{"compound": "Ta₃W₄C₃", "space_group": "P4/nmm, no. 129", "method": "DFT (r2SCAN)", "incompressibility [GPa]": 327}
{"compound": "Ca₄Th₃Sn₂As₈", "space_group": "R3̄m, no. 166", "method": "r2SCAN+rVV10", "D_calc [g/cm³]": 6.15, "atomization energy per atom [eV per atom]": 4.79, "density of states at the Fermi energy [per eV per atom]": 0.102}
{"compound": "LiSr₂CuAs₂", "space_group": "Pmmn, no. 59", "method": "r2SCAN+rVV10", "D_calc [g/cm³]": 4.83, "E_compound − E_competing phases [meV per atom]": 15, "atomization energy per atom [eV per atom]": 3.69}
{"compound": "SiAs₂O₇", "space_group": "P2₁, no. 4", "method": "DFT (r2SCAN)", "shear modulus G [GPa]": 44, "elastic modulus (E) [GPa]": 113}